Simulation summary

At the r²SCAN level, orthorhombic NiAgAl2 [Imm2] shows a DOS near EF (about ±0.2 eV) of 0.384 states/eV per atom and a ⟨vF⟩ of 6.965 10⁵ m/s.
According to DFT-LDA, tetragonal Pb4Zr3O10 [I4/mmm] has a hole effective mass (harmonic mean over directions) of 0.609 m_e.